Calculated properties

4H-SiC (P63mc), at 15 GPa; HSE12s; calculated energy gap: 3.19 eV [experiment: SiC (4H, P63mc) at ambient pressure: band gap 3.26 eV (indirect)]
Ba2Mg3Al (R-3m, #166); HISS; density of states within about 0.2 eV of the Fermi energy: 0.728 states/eV per atom
Hg4SiGe3Te4 (P3m1), -2.25% biaxial strain in the (0001) plane; r2SCAN; relative change in the (0001) interplanar spacing: 3.174 %
TaPt2Ni (I4/mmm, #139); EAM (force field) (remark: doubtful: it relaxed to a cell whose proportions differ from the given one's by over 8%); cell volume per atom: 14.4 Å³ per atom
Si2Se (Cmcm, #63), at 2 GPa; r²SCAN+rVV10; cell length a: 3.872 Å; unit-cell parameter b: 18.83 Å; cell parameter along the c axis: 3.588 Å; volumetric mass density: 3.432 g/cm³; ⟨d_NN⟩: 2.305 Å
cubic perovskite strontium metasilicate, +1.5% strain applied along the [110] axis; PBEsol on HSE06 bands with spin–orbit coupling; μ_n (directional avg., T = 300 K): 333.3 cm²/Vs; electron mobility parallel to the applied stress at 300 K: 344.3 cm²/Vs; μ_n (⊥ stress, avg., 300 K): 327.8 cm²/Vs
In2SSe2 (C2/m, #12); r2SCAN (remark: without LO-TO splitting); highest phonon wavenumber at q = 0 (without LO–TO splitting): 268 cm⁻¹
BaCaZn (P4/nmm, #129); vdW-DF-cx; density of states within about 0.2 eV of the Fermi energy: 0.946 states/eV per atom
YAuCuIn (Imm2, #44); HSE12s; calculated energy gap: 0.00 eV
BeAg2SiTe4 (I-4, #82); LDA (remark: doubtful); m_e*: 0.10 m0
Ge2TeSe4S2 (C2, #5), -3% strain applied along the [010] axis; r²SCAN+rVV10; calculated energy gap: 0.00 eV
TaMoCN (Imm2, #44); PBEsol; density of states within about 0.2 eV of the Fermi energy: 0.066 states/eV per atom; G_Hill: 267.7 GPa; Young's modulus (Voigt–Reuss–Hill average): 645.8 GPa; ν (Hill average): 0.206; longitudinal sound velocity v_l (polycrystalline): 7.742 km/s; aggregate shear-wave velocity V_S: 4.711 km/s